DFT results

Crystal & System & Functional & Remark & Standard Gibbs energy change at 25 °C [kJ/mol] \\
\hline
aqueous conversion of [Cd(C2H6O7P2)(H2O)4] (octahedral, singlet, ligand bound by 2 phosphoryl O, protonated at alcohol O and phosphoryl O ×2) to [Cd(C2H6O7P2)(H2O)5] (octahedral, singlet, ligand bound by 1 phosphoryl O, protonated at alcohol O and phosphoryl O ×2) & balanced by liquid water; ligand, in any protonation state: 1-hydroxyethane-1,1-diphosphonate & PBE0-D3(BJ)/SMD//B3LYP-D4 with no outer waters & not checked against measurements & 11.5 \\
aqueous conversion of [Ru(P2O7)(H2O)4]⁻ (octahedral, doublet, ligand bound by 2 phosphoryl O) to [Ru(HP2O7)(OH)(H2O)3]⁻ (octahedral, doublet, ligand bound by 2 phosphoryl O, protonated at phosphoryl O) & balanced by liquid water; ligand, in any protonation state: pyrophosphate & ωB97M-V/SMD//B3LYP-D4 with no outer waters & not checked against measurements & -4.0 \\
aqueous conversion of [Mn(HO2)2(H2O)4]⁺ (octahedral, quintet, ligand bound by 2 O, protonated at O ×2) to [Mn(HO2)(H2O2)(OH)(H2O)3]⁺ (octahedral, quintet, ligand bound by 1 O and 1 OH, protonated at O ×2 and coordinated O) & balanced by liquid water; ligand, in any protonation state: peroxide & PBE0-D3(BJ)/SMD//B3LYP-D4 with no outer waters & not checked against measurements & 16.7 \\
aqueous conversion of [Co(HO2)(OH)(H2O)4] (octahedral, quartet, ligand bound by 1 O, protonated at O) to [Co(H2O2)(OH)2(H2O)2] (trigonal bipyramidal, quartet, ligand bound by 1 OH, protonated at O and coordinated O) & balanced by liquid water; ligand, in any protonation state: peroxide & ωB97M-V/SMD//B3LYP-D4 with no outer waters & not checked against measurements & 6.1 \\